ωB97M-V//ωB97X-D3(BJ) predicts that gaseous Fe(CO) (name: carbonyliron) (remark: a ground state's spin is unsure; the neutral has a lower form) has a change in the cation's energy on relaxing from the neutral's geometry of -0.04 eV. ωB97M-V//ωB97X-D3(BJ) gives gaseous AsOBr2 (name: dibromooxoarsenic) (remark: spin-contaminated) a change in the cation's energy on relaxing from the neutral's geometry (the cation is rearranged) of -1.30 eV. ωB97M-V//ωB97X-D3(BJ) predicts that gaseous SiEtCl2 (name: dichloro(ethyl)silicon) has a change in the cation's energy on relaxing from the neutral's geometry of -1.16 eV and a change in the anion's energy on relaxing from the neutral's geometry of -0.90 eV. ωB97M-V//ωB97X-D3(BJ) gives gaseous WBr3 (name: tungsten tribromide) (remark: a ground state's spin is unsure) a change in the cation's energy on relaxing from the neutral's geometry of -0.24 eV. ωB97M-V//ωB97X-D3(BJ) predicts that gaseous Ru(CO)3(NH3) (name: amminetricarbonylruthenium) has a change in the cation's energy on relaxing from the neutral's geometry of -0.90 eV and a change in the anion's energy on relaxing from the neutral's geometry of -0.19 eV. ωB97M-V//ωB97X-D3(BJ) gives gaseous Te(OEt)2 (name: diethoxotellurium) a change in the cation's energy on relaxing from the neutral's geometry of -0.37 eV. ωB97M-V//ωB97X-D3(BJ) gives gaseous Zr(OMe)4(CO) (name: carbonyltetramethoxozirconium) a change in the cation's energy on relaxing from the neutral's geometry of -0.95 eV. ωB97M-V//ωB97X-D3(BJ) predicts that gaseous GaBr3(C2H4) (name: tribromo(ethylene)gallium) has a change in the cation's energy on relaxing from the neutral's geometry of -0.84 eV. ωB97M-V//ωB97X-D3(BJ) gives gaseous SnF4(SMe2) (name: (dimethyl sulfide)tetrafluorotin) a change in the cation's energy on relaxing from the neutral's geometry (the cation is in loosely held pieces) of -1.52 eV and a change in the anion's energy on relaxing from the neutral's geometry of -1.35 eV. ωB97M-V//ωB97X-D3(BJ) predicts that gaseous AlMe2(CF3) (name: dimethyl(trifluoromethyl)aluminium) has a change in the cation's energy on relaxing from the neutral's geometry of -1.26 eV. ωB97M-V//ωB97X-D3(BJ) gives gaseous Zr(O)H (name: hydridooxozirconium) a change in the cation's energy on relaxing from the neutral's geometry of -0.09 eV and a change in the anion's energy on relaxing from the neutral's geometry of -0.02 eV. ωB97M-V//ωB97X-D3(BJ) predicts that gaseous GeCl2I (name: dichloroiodogermyl radical) has a change in the cation's energy on relaxing from the neutral's geometry of -1.01 eV and a change in the anion's energy on relaxing from the neutral's geometry of -0.88 eV.